{"compound": "(001) TaNiB2 surface", "space_group": "Pnma, No. 62", "system": "12.2 Å thick film", "method": "DFT-PBEsol", "surface energy [J/m²]": 3.3}
{"compound": "ilmenite-type ZnSnO3", "space_group": "R-3", "system": "(0001) surface, 9.5 Å film", "method": "WC", "remark": "doubtful: it includes the strain energy of another functional's geometry", "surface energy [J/m²]": 0.6}
{"compound": "(100) YInN2 surface", "space_group": "P4/nmm, No. 129", "system": "5.2 Å thick film", "method": "DFT-PBE", "surface energy [J/m²]": 1.9}
{"compound": "(11-20) Ni2AsBi surface", "space_group": "P-6m2, No. 187", "system": "7.6 Å thick film", "method": "DFT-r2SCAN", "surface energy [J/m²]": 0.8}
{"compound": "(110) gallium antimonide surface", "system": "4.3 Å thick film", "method": "DFT-PBEsol", "surface energy [J/m²]": 0.5}
{"compound": "GaBAl2As2Sb2", "space_group": "Cm", "system": "(010) surface, 8.0 Å film", "method": "DFT-PBEsol", "surface energy [J/m²]": 0.6}
{"compound": "(110) Ni2AuSn surface", "space_group": "Fm-3m, No. 225", "system": "8.8 Å thick film", "method": "DFT (LDA)", "remark": "doubtful: it includes the strain energy of another functional's geometry", "surface energy [J/m²]": 1.5}
{"compound": "(001) TaNb2CN2 surface", "space_group": "Immm, No. 71", "system": "4.7 Å thick film", "method": "DFT-PBEsol", "surface energy [J/m²]": 2.1}
{"compound": "(10-10) C14 zirconium dialuminide surface", "system": "13.7 Å thick film", "method": "EAM (force field)", "surface energy [J/m²]": 1.2}
{"compound": "(110) cadmium oxide surface", "space_group": "F-43m, No. 216", "system": "7.3 Å thick film", "method": "PET-OMat-S (machine-learned potential)", "surface energy [J/m²]": 0.7, "experiment": "CdO (Fm-3m): mean surface energy 0.5 J/m² (rough surface enthalpy from heat of dissolution of powder, heat of solution calorimetry)"}
{"compound": "TiMo", "space_group": "Cmmm", "system": "(010) surface, 9.3 Å film", "method": "PET-OMat-S (machine-learned potential)", "surface energy [J/m²]": 1.9}
{"compound": "(101) Zr2Al surface", "space_group": "I4/mcm, No. 140", "system": "8.5 Å thick film", "method": "DFT (LDA)", "remark": "doubtful: it includes the strain energy of another functional's geometry", "surface energy [J/m²]": 1.9}
{"compound": "Ni", "space_group": "Fm-3m", "system": "(110) surface, 3.7 Å film", "method": "DFT-PBEsol", "surface energy [J/m²]": 2.7, "experiment": "Ni (Fm-3m): mean surface energy 2.28 J/m² (crystal-vapor)"}
{"compound": "(100) FeVSi2 surface", "space_group": "P21, No. 4", "system": "9.1 Å thick film", "method": "DFT-PBEsol", "remark": "doubtful", "surface energy [J/m²]": 2.6}
{"compound": "(010) ordered TaAs0.5P0.5 surface", "space_group": "Imm2, No. 44", "system": "5.1 Å thick film", "method": "DFT-r2SCAN", "remark": "doubtful: it includes the strain energy of another functional's geometry", "surface energy [J/m²]": 2.7}
{"compound": "(110) B1 aluminum arsenide surface", "system": "13.0 Å thick film", "method": "rSCAN", "remark": "doubtful: it includes the strain energy of another functional's geometry", "surface energy [J/m²]": 0.7}
{"compound": "(001) zirconium monogermanide surface", "space_group": "Fm-3m, No. 225", "system": "16.2 Å thick film", "method": "DFT-PBEsol", "surface energy [J/m²]": 1.1}
{"compound": "WCu", "space_group": "Cmme", "system": "(010) surface, 8.2 Å film", "method": "DFT-PBEsol", "remark": "doubtful: it includes the strain energy of another functional's geometry", "surface energy [J/m²]": 2.5}
{"compound": "(110) Co2PdNi surface", "space_group": "Pmmm, No. 47", "system": "8.3 Å thick film", "method": "SevenNet-0 (machine-learned potential)", "surface energy [J/m²]": 1.5}
{"compound": "wurtzite GaAs", "space_group": "P63mc", "system": "(10-10) surface, 13.8 Å film", "method": "PBE+D3(BJ)", "remark": "doubtful: it includes the strain energy of another functional's geometry", "surface energy [J/m²]": 0.7, "experiment": "GaAs (F-43m): surface energy 0.76 J/m² (single crystal, (110) face, double cantilever beam)"}
{"compound": "(10-10) Li3YBi2 surface", "space_group": "P-3m1, No. 164", "system": "16.1 Å thick film", "method": "DFT-PBE", "surface energy [J/m²]": 0.8}
{"compound": "(001) nickel monoboride surface", "space_group": "Cmcm, No. 63", "system": "8.9 Å thick film", "method": "MACE-MPA-0 (machine-learned potential)", "surface energy [J/m²]": 2.8}
{"compound": "(110) aluminum antimonide surface", "system": "8.7 Å thick film", "method": "PBEsol+D3", "remark": "doubtful: it includes the strain energy of another functional's geometry", "surface energy [J/m²]": 0.7}
{"compound": "(11-20) ordered Mg0.5Zn0.5O surface", "space_group": "P3m1, No. 156", "system": "4.9 Å thick film", "method": "PET-MAD-S 1.6 (machine-learned potential)", "surface energy [J/m²]": 1.4}